{"compound": "α-cristobalite SiO2(101) with 4.9 single silanols per nm²", "system": "C atom (in C2H6InO3; bonded to 3 H and In) of the adsorbed product of the step O-InMe2* + O3 → O-InMe(OOOMe)* (earlier: InMe3 binds at O-H and loses Me as CH4), coverage 0.61 per nm²", "method": "PBEsol ΔSCF on r2SCAN+rVV10 geometries", "remark": "not checked against measurements; the product may have lower forms", "C 1s core-electron binding energy shift (ΔCEBE) from C attached to 3 H and one In in gaseous Me3In [eV]": 0.51}